Computed values

We ran r²SCAN on ScCuTe2 in #122 and found that its volume is 30.4 Å³/atom. We ran r²SCAN on the (101) surface of CaNiGe in Pnma (no spin) and found that its work function is 2.49 eV. When Cu2ICl in #129 is calculated with r²SCAN+D4, the density is 5.38 g/cm³ and the energy above competing phases is 80 meV/atom. When CdBa2As2 in #115 is calculated with GGA-PBE, the net moment is 0.00 μB/atom.